First-principles data

Formula  System  Method  Remark  Result
an isolated pair of neutral Ne and Fe atoms  lowest electronic state found, relative to the separate atoms  scalar-relativistic r2SCAN  not checked against measurements  pair potential V(r) at r = 2.8 Å 0.044 eV
pair of neutral P and Ti atoms in vacuum  lowest electronic state found, relative to the separate atoms  scalar-relativistic r2SCAN  not checked against measurements; r2SCAN's free Ti atom has a configuration that isn't the lowest in CCSD(T)  pair potential V(r) at r = 1.4 Å 10.03 eV; pair potential V(r) at r = 1.5 Å 5.519 eV; pair potential V(r) at r = 1.6 Å 2.082 eV; pair potential V(r) at r = 1.8 Å -1.635 eV; pair potential V(r) at r = 2 Å -2.821 eV
pair of neutral Ca and Cs atoms in vacuum  lowest electronic state found, relative to the separate atoms  scalar-relativistic MP2  not checked against measurements; less sure, as one determinant describes the pair poorly  pair potential V(r) at r = 1.8 Å 15.40 eV
an isolated pair of neutral F and Cl atoms  lowest electronic state found, relative to the separate atoms  scalar-relativistic ωB97M-V  not checked against measurements  pair potential V(r) at r = 0.8 Å 73.51 eV; pair potential V(r) at r = 0.9 Å 39.74 eV; pair potential V(r) at r = 1 Å 20.71 eV; pair potential V(r) at r = 1.1 Å 9.879 eV; pair potential V(r) at r = 1.2 Å 3.709 eV; pair potential V(r) at r = 1.3 Å 0.255 eV